DFT results

Formula, Case, Method, Remark, Only thermodynamically stable charge state [e]
monoclinic gallium sesquioxide, In atom occupying a Ga lattice site (In(Ga)), HSE06, shallow levels aren't counted, 0